The (100) surface of CaZn2GaSi in I-4m2 (4.0 Å film) was studied in HSE06, where its calculated energy band gap equals 0.00 eV.
Within PBEsol, a MgCd₄S₂Te₃(112̄0) slab in R3m (film thickness 6.6 Å) is found to have a calculated energy band gap of 1.64 eV.
The (110) surface of RhPdNiAl in F-43m (6.3 Å film) was studied in HSE06, where its calculated energy band gap equals 0.00 eV.
Within HSE06, a Ti₂NbMo₃(010) slab in Amm2 (film thickness 8.7 Å) is found to have a calculated energy band gap of 0.00 eV.